YSc3Pd4 (space group P4/mmm) / r²SCAN / interband ε_2 averaged over 800–2500 nm 10
La2NiIr (space group Amm2) / r²SCAN / spectral reflectance R(λ) at 450 nm 55 % / spectral reflectance R(λ) at 550 nm 59 % / spectral reflectance R(λ) at 633 nm 58 % / spectral reflectance R(λ) at 650 nm 58 %
C12H22N10O8 (space group P-1) / HSE06 / calculated electronic band gap 2.97 eV
SnGe2Si (space group I-42d) / r²SCAN / in-plane (ab) electron effective mass 0.15 m_e / electron mass parallel to the c-axis 0.19 m_e
Tl6MgCl8 (space group Fm-3m) / r2SCAN+rVV10 / calculated E_g (direct) 2.85 eV / calculated band gap in the presence of spin-orbit coupling 2.63 eV
C15H15ClCuN3 (space group Cmc2_1) / r2SCAN+rVV10 shifted to the HSE06 gap / refractive index at 589 nm for light polarized along a 1.80 / refractive index n_b at 589 nm 1.80 / n (E ∥ c, λ = 589 nm) 1.82
CaAg2SiS4 (space group I222) / r²SCAN / enthalpy of formation -0.95 eV/atom
RbPd2O3 (space group R-3m) / r²SCAN / calculated E_g (direct) 0.96 eV
LiGaSi2O6 (space group C2/c) / r²SCAN / pressure coefficient of the band gap dE_g/dP 63.6 meV/GPa / calculated change in band gap per unit volumetric strain -7.96 eV / calculated volume deformation potential of the minimum direct band gap -8.07 eV / incompressibility K 125 GPa
NiPt3Cu4 (space group Immm) / r²SCAN / elastic stiffness constant C44 98.7 GPa / elastic stiffness constant C55 95.4 GPa / elastic stiffness constant C66 101 GPa
Co5Al2GeB2 (space group P4/mbm) / r²SCAN / average Bader charge of Co -0.60 e / average Bader charge of Al 2.11 e / average Bader charge of Ge -0.01 e / average Bader charge of B -0.61 e
C17H14CoN2O4 (space group P-1) / r2SCAN+rVV10 / enthalpy of formation -0.27 eV/atom
TaNb3Te8 (space group P-6m2) / r2SCAN+rVV10 / average Bader charge of Ta 1.30 e / average Bader charge of Nb 1.21 e / average Bader charge of Te -0.61 e
Rb2TbNpO6 (space group Fm-3m) / r²SCAN (remark: 4f levels left out) / E_above_hull 22 meV/atom / crystallographic density D_x 6.88 g/cc
La2Rh4GaSb3 (space group P-4m2) / r²SCAN / resistivity–mean free path product along the worst axis 46.1 ×10⁻¹⁶ Ω m² / degree of transport spin polarisation 6 %
Co2Ir6Ga (space group P4_2/mnm) / r²SCAN / Co magnetic moment 2.00 μB
MgHfPd2Ga2 (space group P-3m1) / r²SCAN / width of the hyperbolic region 0.00 eV / interband ε_2 averaged over 800–2500 nm 20
La2MgAu4Sn (space group P-3m1) / r²SCAN / width of the hyperbolic region 0.00 eV / interband ε_2 averaged over 800–2500 nm 33
BaAu2Zn (space group Pnma) / r²SCAN / density of states at the Fermi level with spin-orbit coupling 0.45 per eV per atom
Mg5Zn4Ga (space group P4/mmm) / r²SCAN / compression modulus 56 GPa
TlBe2NpCl8 (space group R-3) / HSE06 / calculated E_g (direct) 3.87 eV
NaLi2TlCl6 (space group R3) / r²SCAN / electric field gradient V_zz at Na 0.21 ×10²¹ V/m² / η_Q(Na) 0.00 / absolute value of eQV_zz/h at the sodium nucleus 0.523 MHz / highest Na NQR frequency 0.261 MHz / electric field gradient V_zz at Tl 1.18 ×10²¹ V/m² / η_Q(Tl) 0.00
YAg7Al5 (space group Imm2) / r²SCAN / width of the hyperbolic region 0.00 eV / interband ε_2 averaged over 800–2500 nm 51
SrCuPaS4 (space group P2_1/m) / HSE06 / calculated electronic band gap 1.31 eV